Computed values

compound	case	functional	remark	static sublimation energy without vibrational contributions [kJ mol⁻¹]	solid-to-gas enthalpy change at 298 K [kJ mol⁻¹]
solid Bi(O2CCF3)3	molecules joined by long bonds, space group P21/c, 4 formula units per primitive cell	r²SCAN+rVV10//rev-vdW-DF2	the same calculation in rev-vdW-DF2 missed its lab check on differences between like compounds	186.8	181.2